Q: What does TASK give for a (010) thin film of BiSb3Te6 (thickness t ≈ 8 Å (ordered-cell indices), Se substitution at the outermost Te sites)?
A: The ionization potential is 4.92 eV.

Task: estimate the HSE06+D3 result for an isolated sheet of monoclinic Mo2SSeTe2 (Cm, monoclinic) (layer number N = 1) (remark: doubtful).
Answer: electron affinity 3.67 eV

Q: What does r²SCAN give for zinc on the thallium site (ZnTl) (site 1 of 2) in orthorhombic FrTl3I4 (Cmmm, orthorhombic) (on 1 of 12 sublattice sites)?
A: The lattice constant a is 10.30 Å, the lattice constant b is 14.47 Å, the lattice constant c is 5.057 Å, the mean distance from the doped site to its 6 nearest neighbours is 3.219 Å and the change in volume per atom is -2.491 %.

Q: What does LDA give for neutral silicon on the cobalt site (SiCo) in monoclinic CoAlSi (P21/m, monoclinic) (cell size N_atoms = 36)?
A: The density of states within about 0.4 eV of the Fermi level is 0.424 states/eV per atom.

Task: estimate the r²SCAN result for molybdenum on the iron site (MoFe) in orthorhombic FeCuGe4 (Fmmm, orthorhombic) (on 1 of 4 sublattice sites).
Answer: substitution energy 0.20 eV

Task: estimate the GGA-PBEsol result for hexagonal Y2ScGa3O9 (P63, hexagonal).
Answer: formation energy -2.84 eV per atom

Q: What does vdW-DF2 give for an orthorhombic SrIn2Bi(100) slab (Pmmn, orthorhombic) (film thickness 9.7 Å) (remark: doubtful: it includes the strain energy of another functional's geometry)?
A: The surface energy is 0.33 J/m².

Task: estimate the r²SCAN result for VZnHgGa (Pmmm).
Answer: volume 15.6 Å³ per atom

Q: What does r²SCAN give for tetragonal Fe2Ir9Ni (P4/mmm, tetragonal)?
A: The lattice constant a is 3.759 Å and the lattice constant c is 11.31 Å.

Task: estimate the TASK result for a monoclinic CsH2N(110) slab (P21/m, monoclinic) (film thickness 9.6 Å).
Answer: ionization potential 2.71 eV

Q: What does HSE06 give for a tetragonal MgTiAu4(110) slab (P4/mmm, tetragonal) (film thickness 9.6 Å) (remark: doubtful: it includes the strain energy of another functional's geometry)?
A: The surface energy is 1.10 J/m².

Q: What does PBEsol+D3 give for orthorhombic Cd2GeAs4 (Pnma, orthorhombic) (remark: doubtful: it includes the strain energy of another functional's geometry)?
A: The formation energy is -0.04 eV per atom.